Simulation summary

Q: What does DFT-r2SCAN give for Ti substituting for Nb in NbWCo4 [P-3m1] (1 in 6)?
A: The unit-cell parameter a is 4.664 Å, the c is 7.651 Å, the mean dopant–neighbour distance over the 16 closest atoms is 2.777 Å and the relative change in volume per atom is -0.389 %.

Task: estimate the DFT-r2SCAN result for PtPd9Au2 [P4/mmm].
Answer: unit-cell parameter a 3.954 Å and c 11.78 Å

Task: estimate the DFT-HSE06 result for an antimony-on-phosphorus substitution (Sb$_{P}$) (site 6 of 6) in AsIn$_7$P$_6$ [Cm] (8.33% Sb doping).
Answer: unit-cell parameter a 18.40 Å, b lattice parameter 4.227 Å, c 10.35 Å, mean dopant–neighbour distance over the 4 closest atoms 2.757 Å and relative change in volume per atom 2.219 %

Q: What does DFT-r2SCAN give for a gallium-on-zinc substitution (Ga$_{Zn}$) (site 2 of 3) in Ba$_2$In$_3$SnZn$_4$ [C222] (site fraction 1/12)?
A: The unit-cell parameter a is 6.645 Å, the b lattice parameter is 6.656 Å, the c is 11.55 Å, the mean dopant–neighbour distance over the 4 closest atoms is 2.785 Å and the relative change in volume per atom is 0.078 %.

Q: What does DFT-PBEsol give for a copper-on-palladium substitution (Cu$_{Pd}$) (next to 4 Mn and 8 Pt) in MnPd$_3$Pt$_4$ [C2/m] (site fraction 1/12)?
A: The unit-cell parameter a is 5.478 Å, the b lattice parameter is 5.477 Å, the c is 8.183 Å, the mean dopant–neighbour distance over the 12 closest atoms is 2.683 Å and the relative change in volume per atom is -0.708 %.

Task: estimate the DFT-HSE06 result for Ge$_2$HfO$_8$Sn [Cmmm].
Answer: unit-cell parameter a 6.467 Å, b lattice parameter 6.582 Å and c 6.079 Å

Q: What does DFT-r2SCAN give for Ti substituting for Hf in ScHfIrCu [F-43m] (1 in 8)?
A: The unit-cell parameter a is 6.452 Å, the mean dopant–neighbour distance over the 8 closest atoms is 2.730 Å and the relative change in volume per atom is -0.945 %.

Q: What does r2SCAN+D3(BJ) give for titanium(II) chloride [R3m]?
A: The unit-cell parameter a is 3.246 Å, the c is 18.70 Å, the density is 3.466 g/cc, the nearest-neighbor distance averaged over all atoms is 2.450 Å and the average spacing between adjacent layers is 6.234 Å.
In the lab, TiCl2 (C6, P-3m1) shows a density of 3.13 g/cm³.

Task: estimate the DFT-r2SCAN result for Ge substituting for Ga (site 5 of 6) in Ga6AlN7 [R3m] (16.7% Ge).
Answer: unit-cell parameter a 3.202 Å, c 54.10 Å, mean dopant–neighbour distance over the 4 closest atoms 1.938 Å and relative change in volume per atom 1.791 %

Q: What does DFT-r2SCAN give for CuPd$_3$Pt$_2$ [P4/mmm]?
A: The unit-cell parameter a is 2.757 Å, the c is 11.41 Å, the density is 14.79 g/cc, the nearest-neighbor distance averaged over all atoms is 2.684 Å and the minimum atomic pair distance r$_{min}$ is 2.611 Å.

Task: estimate the DFT-PBEsol result for Li substituting for Pd in Co2PtPd [P4/mmm] (12.5% Li).
Answer: unit-cell parameter a 2.641 Å, c 14.66 Å, mean dopant–neighbour distance over the 12 closest atoms 2.617 Å and relative change in volume per atom -0.450 %

Q: What does DFT-HSE06 give for Al$_3$As$_3$Ga$_2$Sb$_2$ [Imm2]?
A: The unit-cell parameter a is 4.157 Å, the b lattice parameter is 4.160 Å, the c is 29.32 Å, the density is 4.511 g/cc, the nearest-neighbor distance averaged over all atoms is 2.531 Å and the minimum atomic pair distance r$_{min}$ is 2.486 Å.

Q: What does DFT-r2SCAN give for Al$_2$CuPt$_2$Ru [P-4m2]?
A: The unit-cell parameter a is 4.070 Å and the c is 6.012 Å.

Q: What does DFT-r2SCAN give for a phosphorus-on-tellurium substitution (P$_{Te}$) (next to 4 Zn) in HgS$_2$TeZn$_2$ [P3m1] (site fraction 1/8)?
A: The unit-cell parameter a is 4.042 Å, the c is 20.34 Å, the mean dopant–neighbour distance over the 4 closest atoms is 2.295 Å and the relative change in volume per atom is -1.935 %.

Q: What does DFT-r2SCAN give for a platinum-on-iridium substitution (Pt$_{Ir}$) (14-fold site) in Ir$_4$Zr$_3$ [R-3] (site fraction 1/16)?
A: The unit-cell parameter a is 12.31 Å, the c is 5.577 Å, the mean dopant–neighbour distance over the 14 closest atoms is 2.997 Å and the relative change in volume per atom is 0.185 %.

Task: estimate the DFT-PBEsol result for Ag$_4$Sn$_3$Sr$_2$Zn [C222].
Answer: unit-cell parameter a 6.477 Å, b lattice parameter 6.512 Å and c 11.26 Å